Within HSE06, hydrogen interstitial near the heterointerface of an amorphous Hf$_{0.5}$Zr$_{0.5}$O$_{2}$ film on amorphous SiO$_{2}$ (host a-Hf$_{0.5}$Zr$_{0.5}$O$_{2}$, depth from interface 1: 4.5 Å, bonded neighbors: 1 O at q = +2, 1 Hf and 1 Zr at q = -2) (remark: one site in one model; this method missed its lab check) is found to have an isotropic 91Zr hyperfine parameter at the most spin-polarized atom in charge state -2 of 79.0 MHz.